According to transition-state theory on RPBE//r²SCAN+rVV10, the reaction O-H* + (O)2GaMe* → (O)3Ga* + CH4 (later ligand exchange; following O-H* + GaMe3 → O-GaMe2* + CH4 and then O-H* + O-GaMe2* → (O)2GaMe* + CH4; the grafted Ga is bonded to two O of the surface) on amorphous SiO2 with 4.1 OH per nm² (1.45 nm² cell) (remark: r2SCAN+rVV10 missed its lab check on barriers; may be largely strain; one patch of a glass that a learned potential made) has a log10 of the rate constant of crossing the barrier in s⁻¹ (100 °C) of -16.8, a log10 of the rate constant of crossing the barrier in s⁻¹ (200 °C) of -10.7, a log10 of the rate constant of crossing the barrier in s⁻¹ (300 °C) of -6.7 and a log10 of the rate constant of crossing the barrier in s⁻¹ (400 °C) of -3.9. At the transition-state theory on ωB97M-V//r²SCAN+rVV10 with a CCSD(T) cluster correction level, the reaction PH3(g) → PH2* + H* (dissociative adsorption; PH2 goes to the Si atom and H to the Ge atom) at the two atoms of one dimer (bare Si and bare Ge) on Si(001)-(2×1):H surface, apart from the reacting sites (2.36 nm² slab cell) (remark: r2SCAN+rVV10 missed its lab check on barriers) shows a log10 of the rate constant of crossing the barrier in s⁻¹ (from the adsorbed state, 800 °C) of 8.8 and a log10 of the rate constant of crossing the barrier in s⁻¹ (from the adsorbed state, 1000 °C) of 9.4. At the transition-state theory on RPBE//r²SCAN+rVV10 level, the etch step (*N)SiF3 + HF(g) + NH3(g) → *NH + NH3(g) + SiF4(g) (HF breaking the last Si-N back bond, with NH3 as the proton's relay; once the site has reacted with 2 HF) on β-Si₃N₄(0001) with 6.0 × 10¹⁴ OH/cm² and 6.0 × 10¹⁴ NH/cm² (periodic slab with a lateral area of 1.50 nm²) (remark: r2SCAN+rVV10 missed its lab check on barriers; a lower adsorbed state, with the proton already passed, may exist; a proton is already shared or passed in the adsorbed state; the surface is metastable, as it has a lower form) shows a log10 of the rate constant of crossing the barrier in s⁻¹ (from the adsorbed state, 25 °C) of -13.2, a log10 of the rate constant of crossing the barrier in s⁻¹ (from the adsorbed state, 250 °C) of -2.2 and a log10 of the rate constant of crossing the barrier in s⁻¹ (from the adsorbed state, 600 °C) of 3.7. At the transition-state theory on rev-vdW-DF2//r²SCAN+rVV10 level, the reaction Si-H* + HfBr4 → Si-HfBr3* + HBr (ligand exchange on a hydrogen-ended surface) on 2×1-reconstructed Si(100) with each dimer atom terminated by one H (1.18 nm² slab cell) (remark: not checked against measurements; the products lie above the transition state) shows a log10 of the rate constant of crossing the barrier in s⁻¹ (from the adsorbed state, 300 °C) of -0.7 and a log10 of the rate constant of crossing the barrier in s⁻¹ (from the adsorbed state, 400 °C) of 1.5. According to transition-state theory on RPBE//r²SCAN+rVV10, the reaction Be (adatom) + Ga (top layer) → Be (top layer) + Ga (adatom) (an adatom's exchange into the top layer) on bare GaP(110) surface (1.25 nm² slab cell) (remark: not checked against measurements) has a log10 of the rate constant of crossing the barrier in s⁻¹ (from an intermediate, 400 °C) of 8.1, a log10 of the rate constant of crossing the barrier in s⁻¹ (from an intermediate, 550 °C) of 9.0 and a log10 of the rate constant of crossing the barrier in s⁻¹ (from an intermediate, 700 °C) of 9.6. According to transition-state theory on r²SCAN+rVV10, the etch step (*Ge)2(*GeH)GeH + HF(g) + H2O(g) → (*Ge)2GeHF + *GeH2 + H2O(g) (HF breaking the Ge-Ge dimer bond, with H2O as the proton's relay) on dimerized Ge(100)-(2×1) with one terminal Ge-H bond per dimer atom (periodic slab with a lateral area of 1.28 nm²) (remark: this method missed its lab check on barriers) has a log10 of the rate constant of crossing the barrier in s⁻¹ (from the adsorbed state, 25 °C) of -11.6, a log10 of the rate constant of crossing the barrier in s⁻¹ (from the adsorbed state, 250 °C) of -1.6 and a log10 of the rate constant of crossing the barrier in s⁻¹ (from the adsorbed state, 600 °C) of 3.7.